DFT results

- Si(OEt)4 adsorbed on bare amorphous InGaZnO4, adsorbed as the whole molecule, 0.86 per square nanometre: r²SCAN+rVV10 (remark: one small patch, and a learned potential made the glass; at best metastable, as a reacted form is lower in r2SCAN+rVV10) shortest O-Zn bond length between adsorbate and surface 2.04 Å, shortest O-Ga bond length between adsorbate and surface 1.90 Å, shortest Si-O bond length between adsorbate and surface 1.68 Å, largest Δr(Si–O) upon adsorption 0.276 Å, largest Δr(C–O) upon adsorption 0.028 Å
- B1 magnesia, point defect B_Mg, charge state 0, 1 unpaired spin, B displaced from the lattice site, defect density 1e20 cm⁻³: r²SCAN + T-matrix and Boltzmann transport (remark: this method missed its lab check; leaves out scattering by the defect's spin or reorientation) average inverse relaxation time for phonon-defect scattering at 2 THz (force-constant change ΔK only) 0.50 ns⁻¹, average inverse relaxation time for phonon-defect scattering at 3 THz (force-constant change ΔK only) 2.8 ns⁻¹, average inverse relaxation time for phonon-defect scattering at 4 THz (force-constant change ΔK only) 11 ns⁻¹, average inverse relaxation time for phonon-defect scattering at 6 THz (force-constant change ΔK only) 160 ns⁻¹, average inverse relaxation time for phonon-defect scattering at 8 THz (force-constant change ΔK only) 150 ns⁻¹, average inverse relaxation time for phonon-defect scattering at 12 THz (force-constant change ΔK only) 190 ns⁻¹